4H-SiC (P63mc), interstitial O next to interstitial O, in its lowest form at each charge by HSE06 (remark: not checked against measurements) => P$_{min}$ (q = 0), lowest principal value of the elastic dipole tensor P$_{ij}$ (P > 0 for expansion) 17.1 eV, intermediate eigenvalue of the elastic dipole tensor in charge state 0 (positive for lattice expansion) 17.1 eV, elastic dipole tensor, max. principal value (q = 0, > 0 for expansion) 35.9 eV
amorphous oxide of Ga and Zn in the atomic ratio 1:2, Zn atom (bonded to 4 O; 3.20 Å from the defect) at interstitial H (charge -1; as H on metal; nearest metals Zn at 1.6 Å, Zn at 1.8 Å, Zn at 2.8 Å, Zn at 3.2 Å and Ga at 3.3 Å) by r2SCAN (remark: such values missed their lab check; a learned potential made the glass; usually not the lowest form at this charge; includes a lasting rearrangement of the glass) => ⁶⁷Zn NMR quadrupolar coupling parameter C_Q -16.8 MHz, EFG tensor asymmetry 0.32
ferroelectric LiNbO3 (R3c), interstitial H by DD-RSH-CAM (remark: a lower state may be missing; not checked against measurements) => maximum stable charge state, q$_{max}$ 1 e
β-Ga2O3 (C2/m), As on O's site, on the O site with 3 Ga neighbours at a mean 1.87 Å, net spin 1 μB at charge +2 and 0 μB at charge +1, in a metastable form at charge +2 by r2SCAN (remark: one charge is never the lowest (negative U); the carrier changes its orbital on the way; the host also self-traps holes; such barriers missed their lab check, and real ones can be far lower) => activation barrier for capture of a hole at charge +1, Marcus model 0.05 eV
initially unpassivated, dimerized germanium (100) in the buckled p(2×2) structure, after adsorbing 6.3 bromine atoms per nm², removal of one surface atom as GeBr(g), surface unit cell of 1.28 nm² by r²SCAN+rVV10 (remark: not checked against measurements; an upper bound) => E$_{removal}$ (easiest site found, any ligands from the surface) 4.80 eV
C + Sb system (two neutral atoms in free space), lowest-energy state found, with respect to the isolated atoms by scalar-relativistic LDA (remark: not checked against measurements) => pair interaction energy at an interatomic distance of 0.5 Å 656.6 eV, pair interaction energy at an interatomic distance of 0.6 Å 371.1 eV, pair interaction energy at an interatomic distance of 0.7 Å 217.8 eV, pair interaction energy at an interatomic distance of 0.8 Å 132.9 eV, pair interaction energy at an interatomic distance of 0.9 Å 83.46 eV, pair interaction energy at an interatomic distance of 1 Å 52.43 eV
Ru (P63/mmc), N-N pair (interstitial N), 96-site supercell, 3.54 Å apart, sharing 1 host neighbour, each N beside 6 Ru by r2SCAN (remark: not checked against measurements) => binding energy (positive for attraction) -0.140 eV
alpha-titanium, Ge–vacancy pair moving on the Ti sublattice, path: the lowest for long-range travel within one plane by RPBE (remark: a rival form or path lies close; the same calculation in PBEsol missed its lab check) => lowest eigenvalue of the saddle-point elastic dipole tensor relative to the orientation-averaged ground state (positive for lattice expansion) -1.3 eV, intermediate principal value of the saddle-point elastic dipole tensor relative to the orientation-averaged ground state (positive = expansive) -0.5 eV, largest eigenvalue of ΔP$_{ij}$ = P$_{ij}$(saddle) − ⟨P$_{ij}$(ground state)⟩ averaged over orientations (positive for lattice expansion) 8.3 eV
a-In–Ga–Zn–O with cation ratio In:Ga:Zn = 2:1:1, O atom (bonded to 2 In and 1 Ga at 1.90 to 2.11 Å), defect-free quenched configuration #5 by r2SCAN (remark: such values missed their lab check; a learned potential made the glass) => C_Q (e²qQ/h) of ¹⁷O 4.73 MHz, EFG tensor asymmetry 0.49
a-In–Ga–Zn–O with cation ratio In:Ga:Zn = 1:1:2, In atom (bonded to 6 O; 3.99 Å from the defect) at interstitial H (charge -1; as H on metal; nearest metals Ga at 1.6 Å, Zn at 1.9 Å, Zn at 2.3 Å, In at 3.0 Å and Zn at 3.2 Å) by r2SCAN (remark: such values missed their lab check, which had only other elements; a learned potential made the glass; usually not the lowest form at this charge; includes a lasting rearrangement of the glass; the sign means little, as η is near 1) => ¹¹⁵In quadrupolar coupling constant C_Q 223 MHz, EFG tensor asymmetry 0.90
the reaction MoOF2* → MoOF* + F* on Mo(111) by optB88-vdW//rev-vdW-DF2 (remark: the same calculation in rev-vdW-DF2 missed its lab check) => activation energy from the adsorbed reactant 0.22 eV
low-density a-InGaZnO$_{4}$ (ρ = 5.53 g/cm³), Ga atom (bonded to 4 O; 3.58 Å from the defect) at an O vacancy holding one H (charge +1; as H on metal; the missing O was bonded to 1 Ga and 3 Zn; nearest metals Ga at 1.9 Å, Zn at 2.1 Å, Zn at 2.7 Å, Zn at 3.3 Å and Zn at 3.4 Å) by LAK on r²SCAN geometries (remark: such values missed their lab check; a learned potential made the glass) => ⁷¹Ga quadrupole coupling constant (C_Q) 12.1 MHz
SrPd$_{2}$Bi$_{2}$ (P4/nmm), r2SCAN-optimized geometry by PBEsol + Boltzmann transport with a constant mean free path (remark: not checked against measurements; without dispersion, so weakly bound layers or chains may lie too far apart) => three-axis average of the transverse orbital MR at a field-mean free path product of 100 T nm 3.4 %, three-axis average of the transverse orbital MR at a field-mean free path product of 1000 T nm 67 %, three-axis-averaged longitudinal orbital magnetoresistance at Bλ = 100 T·nm 1.3 %, three-axis-averaged longitudinal orbital magnetoresistance at Bλ = 1000 T·nm 16 %
amorphous HfO2 with 6.7 OH per nm², reaction [C6H5S]* + Hf(NMe2)4 → NMe2* + [C6H5S]Hf(NMe2)3 (Hf(NMe2)4 = tetrakis(dimethylamido)hafnium) at a full inhibitor layer of benzenethiol (bound by PhSH + OH* → C6H5S* + H2O; 4.2 per nm²), 1.19 nm² cell by r²SCAN+rVV10 (remark: not checked against measurements; from a constrained structure, not a true saddle; one patch of a glass that a learned potential made) => transition-state energy relative to the separated reactants 1.49 eV, activation energy from the adsorbed state 2.24 eV
fluorinated α-phase Al$_{2}$O$_{3}$(0001) with 10.2 F per square nanometre, reaction Al* + 3 F* + CO(g) → Al vacancy + AlF3(CO)(g) at a top Al atom (originally bonded to 3 F and 3 O), for a reconstructed variant of the surface, lateral cell area 1.37 nm² by rev-vdW-DF2//r²SCAN+rVV10 (remark: not checked against measurements; the starting site has a lower form; the surface has many rebuilt forms, and lower ones may exist) => energy change of the overall reaction per etched atom 3.38 eV
unimolecular gas-phase decomposition of TeH(SH) to TeH + SH by ωB97M-V//ωB97X-D3(BJ) (remark: not checked against measurements) => bond dissociation energy (BDE) at 0 K 2.08 eV